Simulation summary

Q: What does r2SCAN meta-GGA give for CdAl4As4S in R3m, #160 ((0001) biaxial strain, ε = -0.75%)?
A: The lowest optical-branch frequency at the BZ center (negative for an imaginary mode) is 41.51 cm⁻¹, the lattice thermal conductivity (κ_xx + κ_yy + κ_zz)/3 at 300 K is 20.29 W/(m·K), the phonon thermal conductivity perpendicular to the c-axis at 300 K is 26.36 W/(m·K) and the orientation-averaged phonon thermal conductivity at 300 K for isotopically pure material is 20.55 W/(m·K).

Q: What does r2SCAN meta-GGA give for Zr3Mg2 in R-3m, #166?
A: The lowest optical-branch frequency at the BZ center (negative for an imaginary mode) is 93.26 cm⁻¹.

Q: What does DFT (PBEsol) give for TiNbMoCu in F-43m, #216 ((001) biaxial strain, ε = +1%)?
A: The lowest optical-branch frequency at the BZ center (negative for an imaginary mode) is 168.1 cm⁻¹.

Q: What does r2SCAN meta-GGA give for ordered Ba0.5Sr0.5CuSF in P4mm, #99 (+1.2% [110]/[001] shear strain)?
A: The lowest optical-branch frequency at the BZ center (negative for an imaginary mode) is 57.36 cm⁻¹, the mean high-frequency relative permittivity is 5.008 and the n_avg (long-wavelength limit, mean over directions) is 2.238.

Task: estimate the DFT (PBEsol) result for MgAuPdZn in F-43m, #216.
Answer: lowest optical-branch frequency at the BZ center (negative for an imaginary mode) 96.19 cm⁻¹

Q: What does PET-OMat-S (machine-learned potential) give for ordered Hf0.75Zr0.25GeSb in I4mm, #107 (2 GPa)?
A: The lowest optical-branch frequency at the BZ center (negative for an imaginary mode) is 77.59 cm⁻¹.

Q: What does DFT (PBEsol) give for MgCu2SiSe4 in Pmn21 (+2.25% shear strain between [010] and [100])?
A: The lowest optical-branch frequency at the BZ center (negative for an imaginary mode) is 40.90 cm⁻¹.

Task: estimate the r2SCAN meta-GGA result for ferroelectric lithium metaniobate (+3.6% [0001]/[1-100] shear strain).
Answer: lowest optical-branch frequency at the BZ center (negative for an imaginary mode) 155.2 cm⁻¹, mean high-frequency relative permittivity 4.883 and n_avg (long-wavelength limit, mean over directions) 2.210
In experiments on unstrained LiNbO3 (R3c), the electronic permittivity is 4.5 (single crystal, at 1060 nm, square of refractive index at 1.06 um). In experiments on unstrained LiNbO3 (trigonal, R3c), the refractive index is 2.286 (at 633 nm).

Q: What does DFT (PBEsol) give for Ba3Fe2PbO9 in P-3m1 (remark: not the ground state)?
A: The lowest optical-branch frequency at the BZ center (negative for an imaginary mode) is -200.5 cm⁻¹.

Q: What does DFT (PBEsol) give for α-divanadium pentoxide in Pmmn, #59 ((001) biaxial strain, ε = -0.5%)?
A: The lowest optical-branch frequency at the BZ center (negative for an imaginary mode) is 63.15 cm⁻¹, the mean high-frequency relative permittivity is 5.366 and the n_avg (long-wavelength limit, mean over directions) is 2.317.
In the lab, unstrained V2O5 (Pmmn) shows an electronic permittivity of 4 and a refractive index of 2.42.

Q: What does HISS give for TiSi5C6 in P3m1, #156?
A: The lowest optical-branch frequency at the BZ center (negative for an imaginary mode) is 87.56 cm⁻¹.

Task: estimate the MEAM (force field) result for MnFe2 in Cmcm, #63 ((100) biaxial strain, ε = +2.4%).
Answer: lowest optical-branch frequency at the BZ center (negative for an imaginary mode) 76.90 cm⁻¹

Q: What does MEAM (force field) give for Co2Fe3 in C2/m, #12?
A: The lowest optical-branch frequency at the BZ center (negative for an imaginary mode) is 97.85 cm⁻¹.

Task: estimate the DFT (PBEsol) result for BaInAlGe2 in P3m1, #156.
Answer: lowest optical-branch frequency at the BZ center (negative for an imaginary mode) 52.06 cm⁻¹

Q: What does DFT (PBEsol) give for ordered Sn0.6Si0.4 in R-3m, #166?
A: The lowest optical-branch frequency at the BZ center (negative for an imaginary mode) is 30.38 cm⁻¹.

Q: What does DFT (PBEsol) give for AuGeTaO5 in C2/c (on the lattice of AgGeTaO5)?
A: The lowest optical-branch frequency at the BZ center (negative for an imaginary mode) is -77.08 cm⁻¹.